non-crystalline Na2Si2O5, reaction Na-O + H2O → Na-OH + H-O of one molecule with one Na-O bond, at one 2.2 Å bond picked for a low transition state and for a low product, with the attacked Na bonded to 3 O, and the leaving O to 1 Si and 2 Na at angles of 87° and 145° to the bond, at the transition state
functional: r²SCAN+rVV10
remark: a learned potential made the glass; other bonds change too; the product is barely a minimum
atoms-in-molecules (AIM) charge on the Na undergoing attack: 0.88 e
net Bader charge on the departing O: -1.51 e
q_Bader(O of the molecule): -1.42 e
Bader charge q(H) of the transferred atom: 0.65 e